Relaxed structures from a DFT study of an O vacancy holding one H in amorphous In-Ge oxide (In:Ge = 5:1)

They can include metastable forms and reference structures, such as a clean host or a free molecule. Learned potentials proposed many of the starting structures, and made any amorphous part.

A periodic cell (Ge10HIn50O94, charge +1), relaxed in r2SCAN:
155
Lattice="12.6185 0 0 0 12.6185 0 0 0 12.6185" pbc="T T T"
O 11.132 2.896 0.086
O 11.182 9.618 0.128
O 3.003 12.026 0.248
O 4.809 1.28 0.282
In 4.553 8.42 0.339
In 7.995 6.815 0.78
O 6.668 8.413 0.895
In 7.524 10.391 0.96
O 6.008 11.827 1.138
O 0.404 12.285 1.057
In 5.138 5.063 1.163
In 11.176 7.791 1.168
In 12.444 1.767 1.267
O 3.693 6.69 1.275
In 11.218 11.301 1.367
O 11.104 5.571 1.523
In 6.317 1.208 1.811
O 2.017 1.905 1.775
O 8.42 1.909 1.88
O 1.362 5.385 1.994
O 9.206 11.172 2.048
O 5.987 3.325 2.115
O 0.308 7.887 2.266
O 4.508 9.209 2.262
In 2.236 12.371 2.269
O 7.043 5.87 2.352
O 9.469 7.842 2.477
Ge 12.346 5.124 2.665
O 1.845 10.323 2.729
O 12.518 3.349 2.943
O 3.739 4.274 2.866
O 11.359 0.764 3.006
In 7.834 3.83 2.981
In 6.157 7.911 3.107
O 7.233 9.706 3.138
O 11.618 10.121 3.172
In 9.275 0.496 3.322
In 2.874 6.319 3.371
Ge 0.657 9.147 3.384
In 1.98 3.177 3.459
O 7.217 0.064 3.56
O 5.063 1.472 3.618
Ge 3.439 9.721 3.557
In 9.294 9.724 3.604
O 3.828 11.57 3.6
Ge 4.896 3.232 3.759
O 9.392 4.676 3.899
O 4.86 6.584 3.945
O 2.353 8.277 3.982
O 11.82 6.06 4.051
In 5.999 11.08 4.115
O 1.758 0.86 4.169
In 9.699 6.644 4.308
O 8.65 2.203 4.591
O 6.262 3.922 4.659
In 12.416 1.372 4.78
O 1.638 4.949 4.839
O 4.793 9.426 4.788
O 9.614 11.527 4.829
O 7.531 7.172 4.907
O 3.502 2.81 4.976
O 0.531 9.602 5.113
In 11.578 10.892 5.242
In 3.595 0.554 5.334
In 6.879 1.328 5.266
O 9.678 8.513 5.349
In 5.94 5.869 5.582
In 9.667 3.673 5.726
O 11.657 2.987 5.831
O 5.416 12.17 5.788
In 12.501 5.635 5.98
O 7.433 10.021 6
O 12.19 12.558 6.218
Ge 7.793 8.319 6.287
O 4.058 5.597 6.42
O 10.238 5.767 6.351
In 2.69 3.994 6.524
O 5.512 1.999 6.643
O 1.367 2.343 6.782
O -0.001 7.537 6.827
O 2.998 10.636 6.766
O 7.904 0.451 6.942
In 1.424 9.058 6.928
In 4.857 9.618 6.913
In 8.867 11.247 6.914
O 6.125 7.878 7.015
O 10.8 10.305 7.161
O 3.259 8.143 7.305
O 6.743 5.202 7.393
In 10.737 8.175 7.374
Ge 12.446 2.774 7.609
O 3.491 0.311 7.657
O 9.024 3.415 7.7
In 5.789 0.175 7.832
O 12.129 4.556 7.78
Ge 3.414 6.5 7.783
O 8.677 7.99 7.792
O 1.869 5.662 7.856
In 5.937 3.428 8.042
O 11.255 1.593 8.227
O 0.853 10.735 8.154
O 3.732 3.508 8.303
In 11.758 12.032 8.291
O 5.931 10.781 8.354
Ge 2.543 11.394 8.376
In 10.006 5.085 8.543
In 8.95 1.497 8.607
In 6.537 6.726 8.833
In 2.552 1.799 8.899
O 9.521 12.039 8.854
O 6.753 1.616 9.082
O 0.714 2.713 9.24
O 4.423 6.342 9.217
O 10.964 6.943 9.153
In 0.36 5.848 9.437
O 3.318 10.046 9.412
O 1.058 8.062 9.568
O 2.103 12.513 9.722
O 8.351 5.796 9.767
O 10.418 9.467 10.042
O 5.838 3.993 10.096
O 7.01 8.294 10.136
In 9.082 7.858 10.215
In 3.755 4.519 10.308
O 11.366 4.486 10.26
In 6.311 10.306 10.342
Ge 2.299 9.036 10.425
O 11.888 12.346 10.395
O 9.676 2.067 10.482
In 11.801 2.162 10.584
O 3.663 2.294 10.617
O 1.827 5.238 10.775
O 5.458 12.343 10.844
In 5.736 1.821 10.931
In 9.937 11.387 10.889
In 12.109 8.739 10.999
In 7.545 4.44 11.21
O 1.163 10.028 11.358
O 3.042 7.928 11.574
O 8.032 10.664 11.554
In 1.106 12.144 11.567
O 0.905 1.689 11.911
O 4.932 10.17 11.951
O 7.304 2.531 12.082
In 10.89 5.105 12.132
O 12.481 6.891 12.095
O 9.652 7.063 12.181
O 6.442 5.817 12.299
H 9.034 4.525 12.409
Ge 4.737 11.96 12.444
In 9.243 1.845 12.525
O 3.632 4.31 12.492
In 2.905 2.307 12.553
In 1.963 6.206 12.615
O 10.215 12.613 12.597

A periodic cell (Ge10HIn50O94, charge +1), relaxed in HSE06:
155
Lattice="12.6185 0 0 0 12.6185 0 0 0 12.6185" pbc="T T T"
O 11.131 2.864 0.076
O 11.19 9.596 0.169
O 3.017 12.045 0.248
O 4.834 1.283 0.279
In 4.544 8.447 0.357
In 7.977 6.823 0.76
O 6.671 8.428 0.89
In 7.522 10.402 0.953
In 5.137 5.055 1.141
O 6.015 11.834 1.135
O 0.39 12.296 1.061
In 11.173 7.771 1.179
In 12.459 1.777 1.271
O 3.718 6.686 1.252
In 11.209 11.297 1.356
O 11.138 5.559 1.507
In 6.31 1.205 1.829
O 2.038 1.893 1.775
O 8.397 1.896 1.868
O 1.382 5.447 1.99
O 9.202 11.158 2.048
O 5.989 3.338 2.116
O 7.036 5.891 2.337
O 0.272 7.894 2.308
O 4.516 9.202 2.282
In 2.235 12.37 2.263
O 9.479 7.834 2.488
Ge 12.38 5.138 2.654
O 1.853 10.331 2.729
O 12.57 3.369 2.901
O 3.736 4.275 2.874
O 11.339 0.806 3.01
In 7.817 3.835 2.991
In 6.171 7.896 3.1
O 7.227 9.695 3.153
O 11.635 10.157 3.177
In 9.265 0.496 3.317
In 2.892 6.331 3.361
Ge 0.659 9.17 3.382
In 1.994 3.161 3.467
O 7.214 0.054 3.573
O 5.08 1.496 3.623
Ge 3.444 9.729 3.564
In 9.29 9.716 3.594
O 3.823 11.576 3.597
Ge 4.898 3.248 3.762
O 9.356 4.683 3.912
O 4.858 6.61 3.963
O 2.36 8.288 3.958
O 11.813 6.018 4.05
In 6.003 11.07 4.136
O 1.76 0.879 4.174
In 9.705 6.639 4.307
O 8.638 2.206 4.585
O 6.249 3.954 4.65
In 12.41 1.341 4.781
O 1.639 4.945 4.845
O 4.775 9.456 4.812
O 9.617 11.517 4.817
O 7.524 7.17 4.925
O 3.51 2.816 4.98
O 0.54 9.603 5.109
In 11.567 10.864 5.247
In 3.605 0.573 5.326
In 6.887 1.319 5.271
O 9.68 8.507 5.328
In 5.926 5.878 5.594
In 9.693 3.663 5.709
O 11.667 2.959 5.82
O 5.414 12.195 5.777
In 12.51 5.644 5.978
O 7.447 10.019 6.023
O 12.178 12.531 6.202
O 10.26 5.76 6.337
Ge 7.783 8.317 6.29
O 4.047 5.605 6.438
In 2.685 4.003 6.524
O 5.532 2.003 6.642
O 1.377 2.357 6.803
O 0.004 7.546 6.814
O 2.997 10.624 6.792
O 7.909 0.441 6.942
In 1.423 9.068 6.925
In 4.834 9.599 6.936
In 8.884 11.252 6.895
O 6.122 7.886 7.027
O 10.792 10.286 7.159
O 3.24 8.136 7.338
In 10.732 8.153 7.341
O 6.708 5.196 7.405
Ge 12.448 2.77 7.605
O 3.48 0.31 7.652
O 9.067 3.411 7.683
In 5.787 0.171 7.82
O 12.138 4.547 7.768
Ge 3.409 6.494 7.806
O 8.684 7.966 7.767
O 1.868 5.663 7.882
In 5.907 3.425 8.047
O 0.85 10.746 8.14
O 11.265 1.579 8.2
O 3.717 3.509 8.306
In 11.759 12.034 8.283
O 5.886 10.786 8.368
Ge 2.536 11.397 8.382
In 10.022 5.08 8.531
In 8.956 1.5 8.596
In 6.538 6.725 8.83
O 9.533 12.04 8.833
In 2.546 1.799 8.896
O 6.748 1.61 9.067
O 10.95 6.937 9.125
O 0.7 2.693 9.244
O 4.429 6.329 9.225
O 3.281 10.052 9.429
In 0.361 5.846 9.453
O 1.032 8.066 9.614
O 2.092 12.519 9.715
O 8.354 5.779 9.752
O 5.828 3.976 10.096
O 7.036 8.296 10.109
O 10.404 9.457 10.092
In 9.096 7.832 10.201
In 3.752 4.505 10.319
O 11.378 4.507 10.266
In 6.313 10.303 10.343
Ge 2.269 9.052 10.443
O 11.886 12.348 10.388
O 9.702 2.03 10.467
In 11.808 2.139 10.585
O 3.665 2.28 10.612
O 1.846 5.268 10.787
In 5.744 1.813 10.921
In 9.917 11.394 10.863
O 5.467 12.344 10.854
In 12.099 8.752 11.037
In 7.54 4.438 11.191
O 1.14 10.055 11.364
O 8.016 10.683 11.548
O 3.017 7.974 11.609
In 1.103 12.159 11.562
O 0.915 1.686 11.92
O 7.335 2.529 12.027
O 4.944 10.177 11.956
In 10.869 5.087 12.134
O 12.48 6.909 12.108
O 9.638 7.045 12.181
O 6.458 5.795 12.297
H 9.038 4.509 12.399
Ge 4.749 11.967 12.445
In 9.246 1.828 12.513
O 3.651 4.28 12.487
In 2.924 2.288 12.554
In 1.956 6.247 12.611
O 10.182 12.582 12.583

A periodic cell (Ge10HIn50O94, charge -1), relaxed in r2SCAN:
155
Lattice="12.6185 0 0 0 12.6185 0 0 0 12.6185" pbc="T T T"
O 11.015 2.742 0.08
O 4.72 1.28 0.233
O 11.214 9.551 0.164
O 2.947 12.001 0.242
In 4.593 8.423 0.308
O 6.688 8.523 0.69
In 7.93 6.857 0.889
In 7.491 10.435 0.895
O 0.37 12.252 1.029
In 11.191 7.664 1.078
O 5.949 11.842 1.106
In 5.135 5.116 1.199
In 12.397 1.708 1.253
O 11.232 5.478 1.286
O 3.646 6.729 1.282
In 11.199 11.233 1.367
H 8.88 4.597 1.627
In 6.273 1.248 1.702
O 1.987 1.859 1.761
O 8.393 1.689 1.851
O 1.356 5.365 2.018
O 9.162 11.108 2.039
O 6.036 3.365 2.132
O 4.472 9.209 2.246
In 2.176 12.326 2.249
O 6.686 6.169 2.405
O 9.404 7.725 2.432
Ge 12.316 5.038 2.567
O 0.032 7.698 2.597
O 1.782 10.213 2.605
O 12.502 3.261 2.861
In 8.016 3.728 2.885
O 3.702 4.234 2.855
O 11.296 0.711 2.976
O 7.144 9.735 3.109
O 11.624 10.143 3.159
In 9.221 0.392 3.322
In 5.989 7.979 3.263
O 4.823 1.389 3.352
In 2.846 6.264 3.401
Ge 0.591 9.114 3.409
In 1.939 3.104 3.461
Ge 3.36 9.685 3.524
O 7.129 0.15 3.629
In 9.209 9.635 3.561
O 3.696 11.519 3.608
Ge 4.844 3.118 3.655
O 11.505 5.579 4.03
O 2.311 8.24 3.954
In 5.929 11.138 4.098
O 1.636 0.824 4.157
O 4.748 6.585 4.151
In 9.614 6.65 4.338
O 8.765 2.242 4.513
O 8.49 4.947 4.518
O 6.175 3.649 4.679
In 12.281 1.339 4.758
O 1.612 4.913 4.834
O 4.749 9.443 4.777
O 9.54 11.458 4.805
O 3.46 2.719 4.957
O 7.434 7.378 5.013
O 10.026 8.531 5.148
O 0.61 9.699 5.107
In 11.489 10.762 5.24
In 3.467 0.498 5.308
In 6.907 1.466 5.266
In 6.109 5.652 5.438
O 11.6 3.004 5.822
In 9.606 3.744 5.799
O 5.315 12.215 5.76
In 12.469 5.578 5.933
O 7.383 10.063 5.989
O 12.029 12.512 6.17
O 10.265 5.851 6.435
In 2.724 3.96 6.51
O 4.184 5.478 6.465
Ge 7.511 8.389 6.462
O 5.529 2.023 6.685
O 12.613 7.506 6.696
O 2.904 10.667 6.733
O 1.337 2.347 6.769
O 7.905 0.479 6.887
In 4.719 9.665 6.929
In 8.853 11.239 6.886
In 1.356 9.037 6.973
O 5.967 7.974 7.229
O 3.205 8.099 7.197
In 10.689 8.064 7.242
O 10.771 10.241 7.181
O 6.778 5.237 7.372
O 3.425 0.329 7.634
Ge 12.428 2.777 7.604
Ge 3.442 6.468 7.709
In 5.763 0.207 7.791
O 9.009 3.435 7.765
O 12.127 4.552 7.785
O 1.891 5.633 7.824
O 8.651 8.111 7.75
In 5.95 3.474 8.065
O 11.23 1.597 8.203
O 0.816 10.763 8.163
In 11.71 12.024 8.248
O 3.742 3.487 8.32
O 5.888 10.828 8.316
Ge 2.5 11.422 8.363
In 8.92 1.485 8.58
In 10.013 5.104 8.625
O 9.498 12.026 8.788
In 2.537 1.812 8.913
In 6.486 6.693 8.918
O 6.746 1.617 9.083
O 11.004 6.976 9.14
O 0.688 2.69 9.238
O 4.386 6.348 9.205
O 3.32 10.038 9.318
In 0.351 5.838 9.458
O 1.098 8.092 9.467
O 8.328 5.906 9.711
O 2.126 12.518 9.743
O 5.892 4.034 10.125
O 6.986 8.351 10.125
O 10.389 9.487 10.097
In 3.77 4.543 10.318
O 11.346 4.468 10.306
In 9.059 7.881 10.258
In 6.257 10.338 10.313
Ge 2.336 9.022 10.377
O 11.888 12.335 10.355
O 9.664 1.837 10.479
In 11.771 2.14 10.579
O 3.63 2.342 10.625
O 1.832 5.238 10.769
In 9.905 11.423 10.832
O 5.37 12.366 10.798
In 5.698 1.835 10.911
In 12.133 8.788 10.968
In 7.647 4.403 11.296
O 1.21 10.038 11.298
O 3.118 7.919 11.496
O 7.966 10.823 11.489
In 1.089 12.142 11.556
O 0.872 1.693 11.906
O 4.838 10.198 11.897
In 10.325 4.779 12.117
O 0.06 7.119 12.129
O 7.219 2.403 12.175
O 9.589 7.033 12.207
O 6.479 5.777 12.331
Ge 4.67 11.973 12.408
In 9.16 1.674 12.502
O 3.638 4.34 12.506
In 2.861 2.354 12.563
In 1.962 6.242 12.602
O 10.223 12.506 12.593

A periodic cell (Ge10HIn50O94, charge -1), relaxed in HSE06:
155
Lattice="12.6185 0 0 0 12.6185 0 0 0 12.6185" pbc="T T T"
O 11.018 2.706 0.071
O 11.208 9.542 0.176
O 2.957 12.023 0.239
O 4.741 1.279 0.254
In 4.605 8.44 0.318
O 6.705 8.552 0.645
In 7.914 6.874 0.875
In 7.496 10.452 0.872
O 0.354 12.269 1.033
In 11.171 7.654 1.068
O 5.963 11.851 1.105
In 5.146 5.112 1.181
O 3.665 6.725 1.246
In 12.413 1.723 1.262
O 11.235 5.469 1.279
In 11.19 11.228 1.344
H 8.822 4.589 1.556
In 6.269 1.247 1.735
O 8.386 1.668 1.841
O 2.012 1.851 1.77
O 1.368 5.438 2.002
O 9.157 11.09 2.033
O 6.048 3.376 2.162
In 2.173 12.329 2.24
O 4.479 9.195 2.258
O 6.648 6.213 2.37
O 9.404 7.722 2.427
Ge 12.345 5.068 2.549
O 0.022 7.744 2.56
O 1.793 10.239 2.61
O 12.559 3.3 2.818
In 8.045 3.706 2.857
O 3.703 4.239 2.863
O 11.287 0.761 2.99
O 7.134 9.711 3.127
O 11.642 10.181 3.152
In 9.221 0.385 3.32
In 5.981 7.97 3.287
O 4.905 1.437 3.444
In 2.844 6.279 3.382
Ge 0.592 9.138 3.384
In 1.957 3.1 3.472
In 9.196 9.624 3.547
Ge 3.366 9.7 3.518
O 7.141 0.113 3.635
O 3.71 11.531 3.589
Ge 4.87 3.176 3.688
O 2.31 8.257 3.916
O 11.569 5.625 4.016
In 5.935 11.119 4.113
O 1.658 0.845 4.167
O 4.717 6.605 4.165
In 9.656 6.643 4.316
O 8.64 4.901 4.429
O 8.73 2.222 4.509
O 6.167 3.742 4.715
In 12.297 1.298 4.77
O 1.611 4.918 4.847
O 4.729 9.456 4.789
O 9.543 11.443 4.79
O 3.464 2.751 4.97
O 7.419 7.324 5.034
O 10.006 8.523 5.129
O 0.6 9.681 5.091
In 11.475 10.726 5.238
In 3.504 0.543 5.298
In 6.895 1.445 5.253
In 6.008 5.698 5.512
O 11.608 2.962 5.806
In 9.633 3.715 5.777
O 5.314 12.215 5.754
In 12.474 5.595 5.939
O 7.396 10.038 6.011
O 12.027 12.471 6.156
O 10.29 5.847 6.418
In 2.697 3.976 6.524
O 4.113 5.519 6.502
Ge 7.518 8.362 6.458
O 5.541 2.011 6.676
O -0.001 7.521 6.697
O 1.343 2.357 6.792
O 2.909 10.645 6.755
O 7.901 0.462 6.882
In 4.708 9.639 6.946
In 8.862 11.237 6.864
In 1.355 9.053 6.954
O 5.968 7.961 7.224
In 10.687 8.043 7.232
O 10.756 10.22 7.171
O 3.182 8.103 7.28
O 6.715 5.219 7.404
O 3.415 0.324 7.629
Ge 12.422 2.768 7.6
O 9.046 3.428 7.741
O 8.658 8.07 7.73
In 5.767 0.192 7.777
O 12.125 4.534 7.771
Ge 3.402 6.472 7.782
O 1.865 5.633 7.886
In 5.918 3.448 8.077
O 0.813 10.769 8.143
O 11.234 1.575 8.172
In 11.71 12.02 8.238
O 3.726 3.486 8.325
O 5.846 10.824 8.329
Ge 2.494 11.425 8.362
In 8.923 1.482 8.566
In 10.022 5.095 8.615
O 9.509 12.023 8.764
In 2.529 1.811 8.912
In 6.482 6.689 8.927
O 6.74 1.6 9.069
O 10.999 6.955 9.122
O 0.669 2.663 9.241
O 4.387 6.328 9.242
O 3.286 10.065 9.349
In 0.338 5.825 9.498
O 1.073 8.104 9.523
O 8.328 5.896 9.69
O 2.098 12.527 9.725
O 5.892 3.999 10.133
O 7 8.356 10.095
O 10.374 9.468 10.122
In 3.776 4.518 10.346
O 11.355 4.474 10.311
In 9.061 7.854 10.254
In 6.254 10.336 10.316
O 11.88 12.334 10.348
Ge 2.305 9.054 10.398
O 9.676 1.819 10.461
In 11.771 2.121 10.582
O 3.634 2.317 10.623
O 1.854 5.263 10.799
In 9.89 11.418 10.802
O 5.373 12.371 10.815
In 5.709 1.825 10.912
In 12.124 8.806 10.989
In 7.657 4.393 11.292
O 1.182 10.071 11.311
O 3.099 7.977 11.527
O 7.954 10.84 11.467
In 1.085 12.164 11.549
O 0.883 1.694 11.919
O 4.853 10.211 11.908
O 7.239 2.393 12.149
In 10.316 4.753 12.117
O 0.048 7.133 12.128
O 9.571 7.036 12.207
O 6.498 5.758 12.326
Ge 4.682 11.981 12.417
In 9.161 1.658 12.487
O 3.685 4.29 12.506
In 2.883 2.333 12.569
In 1.954 6.307 12.596
O 10.182 12.472 12.574

A periodic cell (Ge10In50O95), relaxed in r2SCAN:
155
Lattice="12.6185 0 0 0 12.6185 0 0 0 12.6185" pbc="T T T"
O 11.104 2.86 0.08
O 11.192 9.643 0.141
O 3.002 12.015 0.238
O 4.795 1.28 0.257
In 4.606 8.385 0.299
O 8.741 4.648 0.396
In 7.981 6.812 0.68
O 6.707 8.462 0.832
In 7.534 10.41 0.935
O 0.415 12.283 1.04
In 11.188 7.783 1.139
O 6.016 11.845 1.119
In 5.072 5.109 1.156
In 12.446 1.762 1.266
O 3.646 6.726 1.278
In 11.223 11.318 1.378
O 11.188 5.578 1.507
In 6.316 1.238 1.785
O 2.031 1.883 1.773
O 8.434 1.882 1.876
O 1.406 5.372 2.004
O 9.202 11.159 2.049
O 6.034 3.382 2.068
O 4.529 9.19 2.24
O 6.917 5.996 2.296
In 2.236 12.357 2.261
In 8.024 4.021 2.376
O 0.257 7.835 2.35
O 9.437 7.797 2.409
Ge 12.398 5.103 2.657
O 1.854 10.296 2.695
O 12.546 3.319 2.916
O 3.767 4.277 2.871
O 11.363 0.739 2.971
In 6.157 7.914 3.097
O 7.222 9.715 3.134
O 11.656 10.147 3.151
In 9.279 0.454 3.331
In 2.882 6.313 3.392
Ge 0.658 9.146 3.39
O 4.988 1.479 3.495
In 2.011 3.138 3.462
Ge 3.451 9.706 3.53
O 7.193 0.127 3.581
In 9.289 9.666 3.575
O 3.826 11.559 3.567
Ge 4.956 3.231 3.715
O 9.18 4.671 3.892
O 4.856 6.606 3.996
O 2.365 8.274 3.969
O 11.784 5.923 4.068
In 6.001 11.107 4.104
O 1.734 0.863 4.174
In 9.701 6.615 4.27
O 6.288 3.827 4.693
In 12.366 1.348 4.771
O 8.909 1.981 4.767
O 1.654 4.922 4.834
O 4.795 9.44 4.784
O 9.583 11.461 4.814
O 3.526 2.792 4.969
O 7.532 7.202 4.983
O 0.555 9.602 5.12
O 9.982 8.484 5.18
In 11.534 10.806 5.243
In 3.608 0.572 5.294
In 6.975 1.431 5.269
In 5.971 5.767 5.538
In 9.67 3.67 5.673
O 11.716 3.033 5.82
O 5.377 12.154 5.775
In 12.503 5.565 5.985
O 7.457 9.974 5.99
O 12.117 12.521 6.188
O 10.218 5.734 6.329
O 4.079 5.576 6.425
Ge 7.59 8.288 6.404
In 2.713 3.971 6.51
O 5.537 1.986 6.623
O 1.383 2.328 6.839
O 0.008 7.473 6.82
O 2.927 10.639 6.753
In 4.764 9.638 6.911
In 8.873 11.222 6.899
O 7.862 0.397 6.96
In 1.363 9.044 6.973
O 6.003 7.886 7.131
In 10.699 8.085 7.223
O 10.78 10.25 7.176
O 3.204 8.125 7.277
O 6.73 5.218 7.415
Ge 12.442 2.777 7.622
O 3.487 0.304 7.656
O 8.991 3.399 7.661
O 8.661 7.958 7.75
In 5.786 0.16 7.797
O 12.09 4.55 7.823
Ge 3.392 6.487 7.758
O 1.86 5.622 7.853
In 5.936 3.419 8.037
O 11.241 1.592 8.2
O 0.823 10.748 8.173
O 3.738 3.488 8.295
O 5.913 10.764 8.331
In 11.728 12.026 8.276
Ge 2.519 11.408 8.366
In 8.935 1.488 8.581
In 9.954 5.041 8.562
O 9.528 12.039 8.839
In 2.526 1.8 8.88
In 6.473 6.663 8.934
O 6.735 1.615 9.067
O 10.904 6.926 9.081
O 4.364 6.34 9.224
O 0.685 2.717 9.267
In 0.308 5.863 9.448
O 3.31 10.049 9.378
O 1.052 8.083 9.532
O 2.091 12.521 9.719
O 8.313 5.736 9.839
O 5.79 3.997 10.088
O 7.042 8.294 10.114
O 10.422 9.481 10.053
In 9.118 7.836 10.164
In 3.704 4.518 10.302
O 11.288 4.512 10.317
In 6.308 10.304 10.322
Ge 2.306 9.034 10.404
O 11.884 12.364 10.389
O 9.656 2.061 10.463
In 11.78 2.159 10.6
O 3.623 2.296 10.607
O 1.785 5.255 10.77
O 5.425 12.331 10.816
In 5.692 1.803 10.895
In 9.936 11.39 10.884
In 12.116 8.785 11.007
In 7.414 4.451 11.319
O 1.187 10.041 11.343
O 3.068 7.929 11.536
O 8.012 10.723 11.524
In 1.104 12.153 11.561
O 0.894 1.698 11.918
O 4.928 10.166 11.932
O 7.257 2.473 12.061
O 12.54 6.993 12.105
O 9.7 7.096 12.118
In 10.713 5.026 12.203
O 6.252 5.943 12.219
Ge 4.733 11.954 12.431
In 9.211 1.826 12.503
O 3.588 4.316 12.486
In 2.896 2.308 12.554
In 1.933 6.248 12.607
O 10.204 12.607 12.593

A periodic cell (Ge10HIn50O94, charge +1), relaxed in r2SCAN:
155
Lattice="12.6185 0 0 0 12.6185 0 0 0 12.6185" pbc="T T T"
In 9.185 1.717 0.006
O 11.144 9.638 0.046
O 11.062 2.728 0.062
O 3.001 12.028 0.249
O 4.822 1.262 0.286
In 4.555 8.404 0.325
In 7.981 6.834 0.789
O 6.656 8.421 0.891
In 11.204 7.739 1.038
In 7.523 10.379 0.958
O 6.01 11.809 1.127
O 0.382 12.265 1.054
In 5.11 5.072 1.183
In 12.452 1.74 1.299
O 3.654 6.694 1.264
In 11.203 11.267 1.347
O 11.155 5.524 1.377
In 6.29 1.171 1.845
O 2.03 1.872 1.8
O 8.383 1.874 1.952
O 1.357 5.379 1.986
O 9.201 11.165 2.048
O 5.954 3.307 2.113
O 7.015 5.867 2.348
O 0.247 7.866 2.289
O 4.507 9.188 2.261
In 2.223 12.339 2.277
O 9.497 7.805 2.421
Ge 12.327 5.1 2.597
O 1.846 10.279 2.666
O 12.506 3.324 2.904
O 3.712 4.255 2.875
O 11.34 0.751 3.028
In 7.789 3.834 2.978
In 6.135 7.896 3.113
O 7.248 9.668 3.14
O 11.613 10.124 3.169
In 9.262 0.463 3.381
In 2.844 6.305 3.363
Ge 0.646 9.141 3.373
In 1.96 3.163 3.473
Ge 3.431 9.699 3.548
O 7.2 0.022 3.584
O 5.052 1.452 3.632
In 9.323 9.68 3.567
O 3.803 11.542 3.615
Ge 4.869 3.213 3.763
O 9.372 4.646 3.872
O 4.836 6.555 3.934
O 11.785 5.979 4.013
O 2.335 8.263 3.977
O 1.723 0.822 4.186
In 6.033 11.02 4.177
In 9.696 6.621 4.263
O 8.64 2.168 4.641
O 6.239 3.903 4.659
In 12.397 1.378 4.795
O 1.623 4.916 4.848
O 4.781 9.393 4.793
O 9.606 11.473 4.829
O 7.518 7.133 4.896
O 3.485 2.776 4.987
O 0.589 9.679 5.091
In 11.587 10.9 5.237
In 3.558 0.494 5.331
In 6.837 1.315 5.259
O 9.664 8.48 5.322
In 5.907 5.855 5.585
In 9.65 3.668 5.716
O 11.646 2.995 5.85
O 5.394 12.163 5.794
In 12.487 5.604 5.963
O 7.409 9.99 5.981
O 12.107 12.585 6.238
O 10.215 5.742 6.333
Ge 7.789 8.287 6.265
O 4.023 5.604 6.426
In 2.693 3.978 6.536
O 5.527 1.995 6.678
O 12.596 7.548 6.704
O 1.353 2.337 6.797
O 2.992 10.634 6.757
O 7.886 0.371 6.902
In 1.41 9.047 6.93
In 4.839 9.589 6.928
In 8.87 11.175 6.904
O 6.123 7.855 7.007
O 10.813 10.285 7.149
O 3.244 8.131 7.323
O 6.732 5.187 7.383
In 10.748 8.16 7.36
Ge 12.444 2.788 7.631
O 3.483 0.31 7.656
O 9.017 3.389 7.71
In 5.773 0.159 7.837
O 12.099 4.559 7.804
Ge 3.37 6.483 7.804
O 8.691 8.014 7.773
O 1.831 5.64 7.876
In 5.963 3.419 8.078
O 0.847 10.748 8.139
O 11.268 1.61 8.289
O 3.751 3.511 8.319
O 5.938 10.766 8.34
In 11.758 12.03 8.3
Ge 2.538 11.402 8.366
In 8.929 1.427 8.461
In 9.98 5.114 8.508
In 6.507 6.711 8.831
O 9.536 12.027 8.848
In 2.573 1.806 8.908
O 6.793 1.582 9.084
O 11.012 6.911 9.136
O 4.405 6.318 9.222
O 0.746 2.755 9.254
O 3.345 10.079 9.396
In 0.316 5.779 9.514
O 1.105 8.092 9.478
O 8.33 5.837 9.716
O 2.074 12.525 9.708
O 10.427 9.437 9.957
O 5.884 3.978 10.141
O 6.979 8.296 10.113
In 9.054 7.861 10.198
O 11.244 4.38 10.308
In 3.777 4.511 10.34
In 6.284 10.294 10.335
O 9.648 2.008 10.437
H 9.613 2.977 10.361
Ge 2.329 9.036 10.385
O 11.888 12.377 10.415
In 11.907 2.101 10.611
O 3.683 2.277 10.628
O 1.829 5.217 10.801
O 5.457 12.339 10.835
In 5.762 1.817 10.937
In 12.141 8.761 10.915
In 9.936 11.29 10.883
In 7.569 4.493 11.309
O 1.189 10.034 11.316
O 3.076 7.927 11.524
O 8.021 10.615 11.538
In 1.136 12.127 11.578
O 0.938 1.677 11.948
O 4.909 10.168 11.946
O 7.342 2.486 12.096
O 12.585 7.042 12.051
O 9.62 7.07 12.149
In 10.382 4.844 12.158
O 6.38 5.863 12.307
Ge 4.737 11.953 12.438
O 3.66 4.279 12.5
In 2.934 2.297 12.581
In 1.92 6.266 12.606
O 10.154 12.538 12.551
